Computed values

PBEsol-1/2 gives CaY₂S₂F₄ (space group I4/mmm) an offset of the smallest direct gap above the band gap calculated with PBEsol-1/2 of 0.00 eV.
HSE06+D3 predicts that SiTeS (space group P2₁/c) has an E_form of -0.37 eV atom⁻¹.
r2SCAN+U gives Cu₂Ti₃Ta₂O₁₃ (space group C2/c) a largest local moment of 0.60 μ_B, a magnetization of 0.00 T and an energy of the lowest non-ferromagnetic order relative to the ferromagnetic state of -34 meV per magnetic atom.
r²SCAN predicts that NiPt₅GaAl (space group P4/mmm) has a magnetization M of 0.00 μB/atom.
r²SCAN predicts that ZnMoTeO₆ (space group P2₁2₁2) has a shear modulus of elasticity of 31 GPa and a tensile modulus of 78 GPa.
r²SCAN predicts that YHfGe₂ (space group Pmn2₁) has a magnetization M of 0.00 μB/atom.
HSE06 predicts that Pb₂₁IrV₆O₂₈(PO₄)₇ (space group R3) has a calculated bandgap of 2.44 eV.
r²SCAN gives Ag₃GeO₄ (space group P4̄3n) a V/N of 13.7 Å^3/atom.